First-principles data

AM05 predicts that the platinum palladium germanide Pt<sub>3</sub>Pd<sub>4</sub>Ge<sub>4</sub> (P3m1, no. 156) has a calculated band-gap energy of 0.0 eV. PET-MAD-S 1.6 (machine-learned potential) gives the strontium silver fluoride SrAg<sub>6</sub>F<sub>8</sub> (R-3, no. 148) a K<sub>0</sub> of 62 GPa. PET-OMAD-S (machine-learned potential) gives Sc<sub>4</sub>PdCu<sub>2</sub>Ga intermetallic (R-3m, no. 166) ((11-20) in-plane biaxial strain of -0.5%) a strain energy per atom of 0.492 meV atom⁻¹ and an average of the two in-plane principal stresses (tension taken as positive) of -0.904 GPa. DFT-HSE06 predicts that Al<sub>5</sub>PtNi<sub>2</sub> intermetallic (I4/mmm, no. 139) has a density of states N(E) averaged over approximately E<sub>F</sub> ± 0.2 eV of 0.179 states/eV per atom.